* Ti3Ir2CuGaAl2 (space group Amm2), (010) surface, 6.2 Å film: HSE12s calculated energy band gap 0.0 eV
* Sr2Au3Ga (space group Pmm2), Al substituting for Ga, 1 in 4: HSE N(E) within ~0.4 eV of EF 0.462 states/eV per atom
* Co7NiB8 (space group Pm), neutral cobalt vacancy (site 6 of 7), calculated in a cell of 32 atoms: GGA-PBEsol average outward relaxation of the first-neighbor shell around the defect -0.022 Å, maximum change in position of a host atom 0.109 Å
* SbTeBr (space group C2/m), neutral antisite tellurium on the bromine sublattice, 36 atoms per supercell, pure elements as reference: PET-MAD-S 1.6+D3(BJ) (machine-learned potential) E_f 1.0 eV
* PtAu2Sn3 (space group R-3c), In substituting for Sn, 1 in 12: DFT-LDA N(E) within ~0.4 eV of EF 0.397 states/eV per atom
* LiScTiRuO6 (space group P21): SevenNet-l3i5 (machine-learned potential) (remark: doubtful: the cell and its end members may not have kept one structure) formation energy referenced to the Pmc21 phases of LiScTi2O6 and LiScRu2O6 25.61 meV per atom
* SrPt2GaAl (space group I-4m2): TM N(E) within ~0.4 eV of EF 0.460 states/eV per atom
* Rh3Co7(110) surface (space group Amm2), d_slab = 7.8 Å: HSE (remark: doubtful: it includes the strain energy of another functional's geometry) E_surf 1.6 J/m²
* Cd7Se6Te (space group I-4m2), chlorine replacing selenium (site 2 of 3), 1/12 substitution: r²SCAN (remark: doubtful) total magnetization of the cell 0.366 μB, largest atomic spin magnetic moment 0.018 μB
* VCo4Ga3(100) surface (space group I4/mmm), d_slab = 4.0 Å: GGA-PBEsol mean NN distance 2.361 Å, geometric slab thickness excluding atomic radii 2.622 Å, closest atom–atom distance 2.230 Å
* MgZrRh (space group P4/nmm), indium replacing magnesium, 1/18 substitution: TM N(E) within ~0.4 eV of EF 0.610 states/eV per atom
* La3Ga4 (space group Immm): r2SCAN+SOC average volume per atom 26 Å³/atom
* Zr5Ru4Ni(101) surface (space group P4/mmm), d_slab = 9.5 Å: r²SCAN E_surf 2.5 J/m²
* YRh6Si4 (space group P-6m2), palladium replacing rhodium (4-fold site), 1/18 substitution: HSE N(E) within ~0.4 eV of EF 0.255 states/eV per atom
* TaMo2SnS8 (space group P-6m2), neutral molybdenum vacancy, 36 atoms per supercell, pure elements as reference: SCAN+rVV10 (remark: doubtful: it includes the strain energy of another functional's geometry) E_f 5.7 eV
* Sc2Co3Ga (space group R-3m), neutral O interstitial, 24-atom cell, from the pure elements: r2SCAN+rVV10 (remark: doubtful: it includes the strain energy of another functional's geometry) E_f -4.7 eV